First-principles data

compound  symmetry  system  theory  remark  substitution energy [eV]
Mg5ZnGa2  P63/mmc  Au substituting for Mg (4-fold site), 1 in 30  PET-MAD-S 1.6 (machine-learned potential)  -  -0.89
Ni2Pt3Co4Fe3  #6  point defect Au_{Ni} (13-fold site), sublattice concentration 1/6  GGA-PBEsol  -  0.60
GaCoCuO4  #74  point defect Ni_{Co}, sublattice concentration 1/4  r2SCAN+rVV10  not the ground state  0.69
orthorhombic GaLaO3  -  point defect Ca_{La}, sublattice concentration 1/8  WC  doubtful: it includes the strain energy of another functional's geometry  3.57
Heusler Co2FeGe  -  point defect Bi_{Co}, sublattice concentration 1/16  GAM  doubtful: it includes the strain energy of another functional's geometry  5.46
ordered TaAs0.4P0.6  #187  point defect Si_{As}, sublattice concentration 1/6  HSE  -  1.24
Al6P2As3Sb  #6  point defect Si_{P} (site 2 of 2), sublattice concentration 1/8  PET-OMAD-S+D3(BJ) (machine-learned potential)  -  2.02
NbSi2  #151  point defect W_{Nb}, sublattice concentration 1/9  DFT-LDA  doubtful: it includes the strain energy of another functional's geometry  0.77
ordered Hg0.75Zn0.25Se0.5Te0.5  #6  point defect As_{Te} (next to 4 Hg), sublattice concentration 1/8  DFT-LDA  doubtful: it includes the strain energy of another functional's geometry  0.60
Sn2Ag4Se5  #12  point defect Sb_{Sn}, sublattice concentration 1/6  PET-OMAD-S (machine-learned potential)  -  0.42
delafossite AlCuO2  #166  point defect Zn_{Al}, sublattice concentration 1/7  GGA-PBEsol  -  4.72
zinc-blende ZnSe  F-43m  Ru substituting for Zn, 1 in 16  GGA-PBEsol  -  3.62
D024 Pt3Ti  #194  point defect Lu_{Ti} (site 2 of 2), sublattice concentration 1/8  HSE  -  -0.71
PdSe2  #205  point defect Mo_{Pd}, sublattice concentration 1/8  GGA-PBEsol  -  -0.26
Co2MgP2  #139  point defect Fe_{Co}, sublattice concentration 1/10  HSE  -  0.50
PtHfSc  #62  point defect Ni_{Pt}, sublattice concentration 1/8  HSE  -  2.11
delafossite AgInO2  R-3m  Y substituting for Ag, 1 in 16  HSE  doubtful: it includes the strain energy of another functional's geometry  -2.91
SrCu2SiS4  I-42m  Ge substituting for Si, 1 in 4  GGA-PBEsol  -  1.04
Al4CuNi3  #229  point defect Cd_{Al}, sublattice concentration 1/16  HSE  doubtful  1.58
CdSe  #225  point defect Br_{Se}, sublattice concentration 1/16  r²SCAN  -  -0.61
AlRh9V2  #123  point defect Zn_{Al}, sublattice concentration 1/4  r2SCAN+SOC  -  1.38
Al2Ti6N  #164  point defect Ge_{Al}, sublattice concentration 1/6  r2SCAN+SOC  -  -0.53
B2 AlRh  #221  point defect Zn_{Rh}, sublattice concentration 1/32  r2SCAN+rVV10+SOC  doubtful  2.69
Ag3AsO4  P-43n  Co substituting for As, 1 in 4  HSE  doubtful: it includes the strain energy of another functional's geometry  4.03
Cd3ZnS3Te  R3m  Cl substituting for Te, 1 in 4  OFR2  doubtful: it includes the strain energy of another functional's geometry  -0.10
Cr3TiC2Si2  #156  point defect Ge_{C} (next to 3 Cr and 3 Ti), sublattice concentration 1/8  GGA-PBEsol  -  3.93
ZnIrSr2  #160  point defect Zr_{Sr} (site 1 of 2), sublattice concentration 1/14  PET-OMat-S (machine-learned potential)  -  0.38
ordered Cs0.75Rb0.25Br  #139  point defect Na_{Rb}, sublattice concentration 1/5  HSE  -  0.76
scheelite WSrO4  -  point defect Te_{W}, sublattice concentration 1/10  r²SCAN  doubtful: two programs disagree under PBEsol  5.85
Ga4In3P5As2  #160  point defect Zn_{Ga} (site 3 of 4), sublattice concentration 1/12  r²SCAN  doubtful  0.64
tetragonal HfSrO3  #140  point defect Rh_{Sr}, sublattice concentration 1/6  MACE-MPA-0 (machine-learned potential)  -  7.98
Zr2AgS4  I41/amd  Sc substituting for Zr, 1 in 8  PET-MAD-S 1.6 (machine-learned potential)  -  -1.22